First-principles data

Crystal, Space group, System, Method, Remark, Result
CsTlSe, P4/nmm, (111) surface, the study of adsorption in HSE06+D4 (starting from r²SCAN+rVV10's structures), at this coverage, H adsorption energy (HSE06+D4) 0.83 eV
Pb(HCO2)2 (lead formate), P212121, -, r²SCAN+rVV10, -, ΔH_f -1.07 eV/atom
Cu2ZnSiTeSe3, P1, (100)-oriented surface, r2SCAN, -, surface formation energy 0.38 J m⁻²
Cd3GaSbTe3, R3m, neutral Te vacancy, r²SCAN+rVV10, -, change in total supercell magnetisation on introducing a vacancy 0.00 μ_B
Ca6Bi3O2, I4/mmm, -, r²SCAN+rVV10, -, Wulff shape elongation 1; Wulff shape flatness 1.41; fractional area of the dominant set of symmetry-equivalent faces on the Wulff polyhedron 39 %; weighted surface energy of the Wulff shape 0.656 J m⁻²; formation energy at a particle size of 5 nm -1.663 eV/atom; degree of sphericity of the equilibrium crystal habit 0.89
NbW7, P4/mmm, (100)-oriented surface, the study of adsorption in HSE06 (starting from r²SCAN's structures), -, energy of adsorption of CO from the Heyd–Scuseria–Ernzerhof (HSE06) functional -2.471 eV
LiAcS2, P21/c, -, G0W0@r²SCAN, -, theoretical G0W0 band gap 3.66 eV
La2HfSe5, Pnma, -, HSE06, -, ΔH_f -2.02 eV/atom